DFT results

a Si dangling bond (backed by two Si and one O) near the interface of HfO2 on Si(001), 0.6 Å into the Si from interface 2, the lower (001) face of Si against HfO2, total charge 0, reaction: Si• + H2O → Si-OH + H / HISS (remark: one path at one site in one model; the released atom ends up bonded, not free; an end point may not be fully relaxed; not checked against measurements) / E<sub>FS</sub> − E(DB⁰) − E(H<sub>2</sub>O, gas): -0.69 eV
Si<sub>0.75</sub>Ge<sub>0.25</sub>(110)/SiO<sub>2</sub> interface with Si<sub>0.75</sub>Ge<sub>0.25</sub> pseudomorphically strained to Si, Si dangling bond (backed by three Si, a centre of the Pb family) near the interface, 0.7 Å into the Si0.75Ge0.25 from interface 2, total charge 0, reaction: Si• + H2O → Si-OH + H / r2SCAN+rVV10 (remark: one path at one site in one model; the bonds that change differ from those named; the released atom ends up bonded, not free; the products have a lower arrangement; not checked against measurements) / E<sub>FS</sub> − E(DB⁰) − E(H<sub>2</sub>O, gas): 0.21 eV